Within HSE06 on r²SCAN+rVV10 geometries, tetragonal (P42/nmc) ZrO2 with La on 6.25% of the cation sites and compensating vacancies on 1.56% of the O sites (clamped to the polar phase's (001) plane at 0% biaxial strain, in its own lowest orientation, one quasi-random Zr30La2O63 cell) (remark: not checked against measurements) is found to have an offset of the highest occupied level from that of the polar Pca2_1 film, aligned at the anions of -0.06 eV and a conduction-band-minimum shift from the polar Pca21 film's value, anion-aligned of 0.54 eV. Within HSE06 on r²SCAN+rVV10 geometries, antipolar Pbca-ZrO<sub>2</sub> with 1.56% O-site vacancies that are not charge-compensated (pseudomorphic to the polar phase's (001) plane biaxially strained by 0%, adopting its own minimum-energy orientation, Zr<sub>32</sub>O<sub>63</sub> cell) (remark: not checked against measurements) is found to have an offset of the highest occupied level from that of the polar Pca2_1 film, aligned at the anions of -0.03 eV and a conduction-band-minimum shift from the polar Pca21 film's value, anion-aligned of -0.05 eV. polar o-Hf<sub>0.5</sub>Zr<sub>0.5</sub>O<sub>2</sub> with 3.12% of the cations replaced by Ba and 1.56% of the O sites left vacant as compensation (ε<sub>xx</sub> = ε<sub>yy</sub> = +1% referred to the polar phase's (111) plane, this phase's own lowest-energy orientation, one SQS realization, Zr<sub>16</sub>Hf<sub>15</sub>BaO<sub>63</sub>) was studied in HSE06 on r²SCAN+rVV10 geometries (remark: not checked against measurements), where its offset of the highest occupied level from that of the polar Pca2_1 film, aligned at the anions equals 0.00 eV and its conduction-band-minimum shift from the polar Pca21 film's value, anion-aligned equals 0.00 eV. Within HSE06 on r²SCAN+rVV10 geometries, tetragonal (P42/nmc) ZrO2 (clamped to the polar phase's (101) plane at +2% biaxial strain, in its own lowest orientation) (remark: not checked against measurements) is found to have an offset of the highest occupied level from that of the polar Pca2_1 film, aligned at the anions of -0.20 eV and a conduction-band-minimum shift from the polar Pca21 film's value, anion-aligned of -0.07 eV. aluminum and niobium co-doped HfO<sub>2</sub>, antipolar orthorhombic phase (Pbca), at 6.25% and 6.25% of cation sites, respectively (ε<sub>xx</sub> = ε<sub>yy</sub> = -2% referred to the polar phase's (001) plane, this phase's own lowest-energy orientation, one SQS realization, Hf<sub>28</sub>Al<sub>2</sub>Nb<sub>2</sub>O<sub>64</sub>) was studied in HSE06 on r²SCAN+rVV10 geometries (remark: not checked against measurements), where its offset of the highest occupied level from that of the polar Pca2_1 film, aligned at the anions equals -0.07 eV and its conduction-band-minimum shift from the polar Pca21 film's value, anion-aligned equals -0.22 eV. Within HSE06 on r²SCAN+rVV10 geometries, monoclinic P21/c Hf<sub>0.5</sub>Zr<sub>0.5</sub>O<sub>2</sub> with 6.25% cation-site Er doping and 1.56% of O sites vacant for charge compensation (ε<sub>xx</sub> = ε<sub>yy</sub> = -2% referred to the polar phase's (001) plane, this phase's own lowest-energy orientation, one SQS realization, Hf<sub>15</sub>Zr<sub>15</sub>Er<sub>2</sub>O<sub>63</sub>) (remark: not checked against measurements; 4f levels left out) is found to have an offset of the highest occupied level from that of the polar Pca2_1 film, aligned at the anions of -0.11 eV and a conduction-band-minimum shift from the polar Pca21 film's value, anion-aligned of 0.24 eV. Within HSE06 on r²SCAN+rVV10 geometries, HfO<sub>2</sub> in the tetragonal P42/nmc structure with Sc replacing 6.25% of the cations, charge-balanced by vacancies on 1.56% of the O sites (ε<sub>xx</sub> = ε<sub>yy</sub> = -2% referred to the polar phase's (111) plane, this phase's own lowest-energy orientation, one SQS realization, Hf<sub>30</sub>Sc<sub>2</sub>O<sub>63</sub>) (remark: not checked against measurements; the tetragonal cell is distorted, and is tetragonal only on average) is found to have an offset of the highest occupied level from that of the polar Pca2_1 film, aligned at the anions of -0.06 eV and a conduction-band-minimum shift from the polar Pca21 film's value, anion-aligned of 0.79 eV. tetragonal-phase Hf<sub>0.5</sub>Zr<sub>0.5</sub>O<sub>2</sub> (P42/nmc) with substitutional nitrogen on 3.12% of the anion sublattice and 1.56% of oxygen sites left empty as compensating vacancies (ε<sub>xx</sub> = ε<sub>yy</sub> = 0% referred to the polar phase's (001) plane, this phase's own lowest-energy orientation, one SQS realization, Hf<sub>16</sub>Zr<sub>16</sub>O<sub>61</sub>N<sub>2</sub>) was studied in HSE06 on r²SCAN+rVV10 geometries (remark: not checked against measurements), where its offset of the highest occupied level from that of the polar Pca2_1 film, aligned at the anions equals 0.12 eV and its conduction-band-minimum shift from the polar Pca21 film's value, anion-aligned equals 0.66 eV.